DFT results

crystal & symmetry & system & functional & result \\
\hline
AlB₂N₂P & I4̄m2 & - & MS2 & electron effective mass 0.36 mₑ \\
L12 ZrAl₃ & - & 6 GPa & HISS & density of states within about 0.2 eV of the Fermi energy 0.422 states/eV per atom; average Fermi velocity 7.676 10⁵ m/s \\